Compound  Space group  System  Theory  Share of the lattice thermal conductivity that is tunnelling between modes at 300 K by the Boltzmann equation in r2SCAN, with one element's mass changed [%]  Share of the heat-carrying phonons' scattering that is by four-phonon collisions at 300 K by the Boltzmann equation in r2SCAN, with one element's mass changed [%]  Free path beyond which half of the heat is carried at 300 K by the Boltzmann equation in r2SCAN, with one element's mass changed [nm]  Lattice thermal conductivity along a at 300 K by the Boltzmann equation in r2SCAN, with one element's mass changed [W/(m K)]  Lattice thermal conductivity along b at 300 K by the Boltzmann equation in r2SCAN, with one element's mass changed [W/(m K)]  Lattice thermal conductivity along c at 300 K by the Boltzmann equation in r2SCAN, with one element's mass changed [W/(m K)]
ordered Mg0.75Zn0.25S  Pmn21, no. 31  temperature: 300, mass of: Mg, mass: 65.4  Boltzmann equation in r2SCAN+rVV10, with Mg's mass set to 65.4  1.23  17.3  198.3  21.67  20.74  20.25
Cu2MgGeTe4  I-42m, no. 121  temperature: 300, mass of: Mg, mass: 112.4  Boltzmann equation in r2SCAN+rVV10, with Mg's mass set to 112.4  1.98  16.9  87.4  5.39  5.39  4.31
Sr5Ag2O8  I4/mmm  temperature: 300, mass of: Sr, mass: 164.5  Boltzmann equation in r2SCAN, with Sr's mass set to 164.5  8.50  10.2  14.5  3.55  3.55  4.71
Mg2Ga2S5  P-3m1, no. 164  temperature: 300, mass of: Mg, mass: 69.7  Boltzmann equation in r2SCAN+rVV10, with Mg's mass set to 69.7  1.92  7.3  36.4  9.88  9.88  1.26
Li2MgCdP2  I-42d  temperature: 300, mass of: Li, mass: 1.0  Boltzmann equation in r2SCAN, with Li's mass set to 1  2.63  6.6  201.0  5.47  5.47  5.35
ZnGeAsP  I212121, no. 24  temperature: 300, mass of: As, mass: 31.0  Boltzmann equation in r2SCAN, with As's mass set to 31  0.37  10.7  377.2  32.18  34.40  35.08
Ca6N3I2Br  P-3m1  temperature: 300, grain: 20, mass of: Ca, mass: 87.6  Boltzmann equation in r2SCAN, with Ca's mass set to 87.6  5.40  9.9  11.4  4.46  4.46  1.92
InAl2P3  Cc, no. 9  temperature: 300, mass of: Al, mass: 69.7  Boltzmann equation in r2SCAN+rVV10, with Al's mass set to 69.7  0.22  14.7  550.6  39.47  36.03  37.28